Computed values

Calculations on the (112̄0) surface plane of AgInTe₂ in R3m (4.7 Å slab) with GGA-PBE yield a VBM depth below vacuum of 5.38 eV.
Calculations on a sheet of GaInS₂ in P3̄m1 (number of layers: 1) with PBEsol+D3 (remark: doubtful) yield a VBM depth below vacuum of 5.96 eV.
With HSE06@PBE, we obtain for the (010) surface plane of O₅Ta₂ in Cmmm (13.1 Å slab) a VBM depth below vacuum of 6.87 eV.
With LDA, we obtain for the (100) surface plane of tetragonal ClOY in P4/nmm (7.8 Å slab) a VBM depth below vacuum of 6.30 eV.
With LDA, we obtain for a sheet of Br₆GeZn in R3 (number of layers: 1) a VBM depth below vacuum of 7.11 eV.
Calculations on the (101̄0) surface plane of InO₃Sc in P6₃/mmc (12.0 Å slab) with LDA yield a VBM depth below vacuum of 5.80 eV.
Calculations on a sheet of GaInSe₂ in P3̄m1 (2-layer) with PBEsol+D3(BJ) yield a VBM depth below vacuum of 5.51 eV.
With GGA-PBEsol, we obtain for the (112̄0) surface plane of BInP₂ in R3m (7.3 Å slab) a VBM depth below vacuum of 5.04 eV.
Calculations on the (112̄0) surface plane of GaIn₂Sb₃ in P3m1 (6.8 Å slab) with GGA-PBEsol yield a VBM depth below vacuum of 4.62 eV.
With LDA, we obtain for the (112̄0) surface plane of CGeSn₂ in P3m1 (7.9 Å slab) a VBM depth below vacuum of 4.64 eV.
Calculations on the (100) surface plane of AlGaSb₂ in P4̄m2 (15.2 Å slab) with GGA-PBEsol yield a VBM depth below vacuum of 4.66 eV.
Calculations on a sheet of Br₂Pb in Cmce (number of layers: 1) with LDA yield a VBM depth below vacuum of 7.18 eV.